{"compound": "low-density amorphous InGaZnO₄ (5.53 g/cm³)", "system": "O atom (bonded to 1 Ga and 2 Zn; 2.37 Å from the defect) at interstitial H (charge +1; as a hydroxyl; nearest metals In at 2.6 Å, In at 2.7 Å, Zn at 2.8 Å, Zn at 3.0 Å and In at 3.1 Å)", "method": "HSE06 on r²SCAN geometries", "remark": "such values missed their lab check; a learned potential made the glass", "¹⁷O C_Q [MHz]": 5.15}
{"compound": "monoclinic P21/c HfO₂ doped with 6.25% Ce on the cation sites", "system": "clamped to the polar phase's (111) plane at -1% biaxial strain, in its own lowest orientation, one quasi-random Hf30Ce2O64 cell", "method": "r²SCAN+rVV10", "remark": "not checked against measurements; the monoclinic phase is strongly distorted", "film energy relative to the polar orthorhombic phase (Pca2_1) film [meV per formula unit]": 34.6}
{"compound": "the reaction Ru(CH3C(CH2)C(CH2)CH2)(CO)3* → Ru(CO)3* + CH3C(CH2)C(CH2)CH2* on Ru/Si-terminated CsCl-type RuSi(110)", "method": "harmonic transition-state theory on RPBE//rev-vdW-DF2", "log₁₀ of the forward rate constant kf (s⁻¹) at 200 °C": 8.7, "log₁₀ of the forward rate constant kf (s⁻¹) at 300 °C": 9.6, "log₁₀ of the forward rate constant kf (s⁻¹) at 400 °C": 10.2, "log10 of the site-normalized backward rate constant in s⁻¹ at unit coverages, 300 °C": 5.5}
{"compound": "gas-phase dissociative electron attachment e⁻ + GaMe2(nPr) → GaMe2⁻ + nPr", "method": "r²SCAN-D4//ωB97X-D3(BJ)", "remark": "not checked against measurements", "thermochemical threshold Eth(0 K) [eV]": 1.90}
{"compound": "cubic Cu", "space_group": "Fm3̄m, no. 225", "system": "He–vacancy complex, vacancies in equilibrium, under 1 bar of He, if no compound forms", "method": "PBEsol on rescaled r²SCAN geometries", "remark": "not checked against measurements", "log₁₀ ceq (dissolved He atoms per host atom, T = 100 °C)": -44.0, "log₁₀ ceq (dissolved He atoms per host atom, T = 400 °C)": -27.0, "log₁₀ ceq (dissolved He atoms per host atom, T = 800 °C)": -19.1}
{"compound": "tetragonal Os₂Al₃", "space_group": "I4/mmm, no. 139", "system": "Osᵢ defect", "method": "r²SCAN + defect scattering theory", "remark": "not checked against measurements; spin-orbit coupling would change it; another form has nearly the same energy", "isotropic average of the dilute-limit defect resistivity per at.% [μΩ cm per at.%]": 99.1, "a-axis residual resistivity per atomic percent in the dilute limit [μΩ cm per at.%]": 52.2, "specific residual resistivity along the c axis (dilute limit) [μΩ cm per at.%]": 193}
{"compound": "bare TiN(100)", "system": "reaction Mo(NMe2)4 → C8H23MoN4* + H* (by C-H scission, on the surface's metal atoms; Mo(NMe2)4 = tetrakis(dimethylamido)molybdenum) at a full inhibitor layer of bis(dimethylamino)dimethylsilane (bound by SiMe2(NMe2)2 → SiC4H12N* + C2H6N*; 1.1 per nm²), 1.78 nm² cell", "method": "rev-vdW-DF2//r²SCAN+rVV10", "remark": "not checked against measurements; its electronic state is in doubt", "transition-state level, with the zero of energy at the separated reactants [eV]": 1.18, "energy barrier with respect to the adsorbed state [eV]": 1.79, "ΔE‡ shift of the TS level by the inhibitor (inhibited − uninhibited, best site on each) [eV]": 3.62}
{"compound": "HfCp2Me2 adsorbed on α-cristobalite SiO2(101) with 2.4 OSiMe3 and 2.4 OH per nm²", "system": "coverage 0.61 per nm², intact", "method": "ωB97M-V//r²SCAN+rVV10", "remark": "not checked against measurements; one of several forms of this termination", "energy of adsorption, negative when adsorption is favorable [eV]": -0.62}
{"compound": "the gas-phase protolysis HfF4 + HI → HfF3I + HF", "method": "transition-state theory with Eckart tunneling on ωB97M-V//ωB97X-D3(BJ)", "remark": "this method missed its lab check on rates", "log10(k∞/cm³ molecule⁻¹ s⁻¹) at 100 °C": -17.4, "log10(k∞/cm³ molecule⁻¹ s⁻¹) at 200 °C": -16.4, "log10(k∞/cm³ molecule⁻¹ s⁻¹) at 300 °C": -15.7, "log10(k∞/cm³ molecule⁻¹ s⁻¹) at 400 °C": -15.2}
{"compound": "Mo(110) (clean surface)", "system": "ordered monolayer of the phosphonic acid C6H7O3P (R-PO(OH)2 → RPO3H* + ½ H2, R = phenyl), 3.58 molecules per nm², 1 per cell", "method": "rev-vdW-DF2", "remark": "this kind of calculation missed its lab check; such tilts were far too large", "chain tilt with respect to the substrate normal [deg]": 41}
{"compound": "CH3N(CH3)CH2CHNCH3 adsorbed on Si-terminated CoSi2(111)", "method": "rev-vdW-DF2", "change in zero-point energy upon adsorption [eV]": 0.08, "Bader net charge Q_ads [e]": -1.00, "work function change upon adsorption at one adsorbate per 1.12 nm² [eV]": -1.38, "largest harmonic frequency of the adsorbed species [cm^-1]": 3056}
{"compound": "gaseous Si(NH2)⁻", "system": "triplet, anion of: amidosilicon", "method": "ωB97M-V//ωB97X-D3(BJ)", "remark": "the singlet is spin-contaminated, so the true gap may differ much; a ground state's spin is unsure; the ion is at best metastable", "electronic energy difference (singlet minus triplet) [eV]": 0.03}